Simulation summary

monoclinic ZrO2 [P21/c], (001) surface, 10.6 Å film / PBE / surface energy: 1.2 J/m2; vs experiment: ZrO2 (monoclinic, P21/c): mean surface energy = 3.4 J/m² (surface enthalpy, anhydrous surface, averaged over facets, calorimetry on nanoparticles)
Ni2GaAs [Pmn21], (100) surface, 6.9 Å film / LDA / surface energy: 1.7 J/m2
(100) TaNiAl2 surface [I-4m2], d_slab = 3.8 Å / PW91 (remark: doubtful: it includes the strain energy of another functional's geometry) / surface energy: 1.7 J/m2
(110) ytterbium(II) hydride surface [Pnma], d_slab = 4.4 Å / PBEsol / surface energy: 1.0 J/m2
InGaAlAs3 [P3m1], (11-20) surface, 10.3 Å film / PBEsol / surface energy: 0.6 J/m2
(11-20) InGaAsSb surface [R3m], d_slab = 4.3 Å / RPBE (remark: doubtful: it includes the strain energy of another functional's geometry) / surface energy: 0.2 J/m2
(11-20) InAl2Sb3 surface [P3m1], d_slab = 8.8 Å / PBE (remark: doubtful: it includes the strain energy of another functional's geometry) / surface energy: 0.4 J/m2
(11-20) aluminium nitride surface, d_slab = 9.4 Å / PBE / surface energy: 2.2 J/m2
(0001) dhcp cobalt metal surface, d_slab = 6.1 Å / PBE / surface energy: 2.1 J/m2; vs experiment: Co (phase not stated): mean surface energy = 2.282 J/m² (high temperature, printed temperature unit doubtful)
(001) θ-aluminium oxide surface [C2/m], d_slab = 21.9 Å / MACE-MPA-0+D3(BJ) (machine-learned potential) / surface energy: 1.7 J/m2; vs experiment: Al2O3 (phase not stated): mean surface energy = 0.905 J/m² (face)
(100) LiCoAs surface [P4/nmm], d_slab = 9.4 Å / PBE / surface energy: 1.1 J/m2
(10-10) AgRhO2 surface [P63/mmc], d_slab = 10.6 Å / PW91 (remark: doubtful: it includes the strain energy of another functional's geometry) / surface energy: 1.1 J/m2
(010) MoPt2 surface [Immm], d_slab = 7.9 Å / PBEsol / surface energy: 3.1 J/m2
(11-20) ScInAlN3 surface [P3m1], d_slab = 7.8 Å / PBEsol / surface energy: 2.3 J/m2
(101) bismuth oxyselenide surface [I4/mmm], d_slab = 7.4 Å / optB88-vdW (remark: doubtful: it includes the strain energy of another functional's geometry) / surface energy: 0.7 J/m2
(100) B31 nickel monosilicide surface, d_slab = 7.7 Å / PET-OMat-S (machine-learned potential) / surface energy: 2.0 J/m2
(110) tantalum metal surface [Im-3m], d_slab = 11.6 Å / LDA (remark: doubtful: it includes the strain energy of another functional's geometry) / surface energy: 2.7 J/m2; vs experiment: Ta (Im-3m): mean surface energy = 2.5 J/m² (at the melting point)
(0001) alpha-quartz silicon dioxide surface, d_slab = 5.5 Å / PW91 (remark: doubtful: it includes the strain energy of another functional's geometry) / surface energy: 2.2 J/m2; vs experiment: SiO2 (quartz, P3121): mean surface energy = 0.78 J/m² (powder)
(11-20) lithium gallium ditelluride surface [R3m], d_slab = 6.5 Å / PBEsol / surface energy: 0.3 J/m2
(100) Te5Se surface [C2], d_slab = 5.9 Å / LDA / surface energy: 0.4 J/m2
(11-20) Cd2PCl surface [P3m1], d_slab = 4.3 Å / PBE (remark: doubtful: it includes the strain energy of another functional's geometry) / surface energy: 0.1 J/m2
TiPtCuAl3 [Amm2], (010) surface, 7.4 Å film / PBEsol / surface energy: 2.0 J/m2
(11-20) IrPtAl3 surface [P3m1], d_slab = 4.2 Å / MACE-MPA-0 (machine-learned potential) / surface energy: 1.4 J/m2
(11-20) WC-type niobium mononitride surface, d_slab = 11.8 Å / PBE / surface energy: 2.8 J/m2
(100) TiNbO4 surface [I-4m2], d_slab = 5.9 Å / CHGNet 0.3.0 (machine-learned potential) / surface energy: 0.5 J/m2
VNbO4 [Imm2], (100) surface, 8.0 Å film / PBEsol (remark: doubtful: it includes the strain energy of another functional's geometry) / surface energy: 0.6 J/m2
(100) In5N4As surface [Imm2], d_slab = 5.5 Å / SevenNet-l3i5 (machine-learned potential) / surface energy: 0.8 J/m2
(11-20) δ-tungsten mononitride surface, d_slab = 10.0 Å / PBE (remark: doubtful: it includes the strain energy of another functional's geometry) / surface energy: 1.7 J/m2
(11-20) Ga3AlAs2Sb2 surface [P3m1], d_slab = 4.2 Å / PBE / surface energy: 0.4 J/m2
(110) cubic zinc(II) sulfide surface, d_slab = 13.3 Å / PBE (remark: doubtful: it includes the strain energy of another functional's geometry) / surface energy: 0.4 J/m2
(001) MgZr2O5 surface [Cmcm], d_slab = 10.4 Å / PBEsol / surface energy: 1.6 J/m2
(010) GeSc2Se2Te2 surface [Imm2], d_slab = 14.2 Å / PET-OMat-S (machine-learned potential) / surface energy: 0.2 J/m2